- substitutional Ta on the Si site at the Si-terminated CoSi2(111)/β-Si3N4(0001) coincidence interface, solute replacing Si, d = 2.3 Å from the interface plane, solute density 1/0.49 nm⁻², coincidence cell 4:1, twist 0°, ε(Si3N4) = -1.2%, -1.2%: r²SCAN (remark: not checked against measurements; an idealized interface, with no sites tried inside the Si3N4; depends on the coverage, as the cell is narrow) E_seg relative to a substitutional site in bulk CoSi2 (negative if bound) -0.03 eV
- Mo incorporated on the Si sublattice where Si-terminated CoSi2(111) meets Ta-terminated WC-type TaN(0001) in a coincidence lattice, solute replacing Si, d = 2.4 Å from the interface plane, solute density 1/0.86 nm⁻², coincidence cell 7:12, twist 10.9°, ε(TaN) = -2.2%, -2.2%: r²SCAN (remark: not checked against measurements; an idealized interface, with no sites tried inside the TaN; may depend strongly on the coverage) E_seg relative to a substitutional site in bulk CoSi2 (negative if bound) -0.15 eV